Computed values

formula	symmetry	case	method	density of states within about 0.2 eV of the Fermi level [states/eV per atom]
Ti2TaNb3	P-1	(010) surface, 16.0 Å film	DFT-PBEsol	1.456
AlPtTh(101̄0)	No. 189	12.5 Å slab	DFT-r2SCAN	0.625
Cr₇Mo₆(101̄1)	No. 166	12.3 Å slab	DFT-HSE06	0.660
AgAu₂SrGe	-	(010)-oriented slab, film thickness ca. 9 Å, Miller indices {100} in the underlying tetragonal lattice, Si substitution at the outermost Ge positions	DFT-r2SCAN	0.383